| formula | space group | case | method | DOS within ~0.4 eV of EF [states/eV per atom] |
|---|---|---|---|---|
| CoWP2 | P63/mmc | Al substituting for Co, 1 in 8 | SCAN | 0.367 |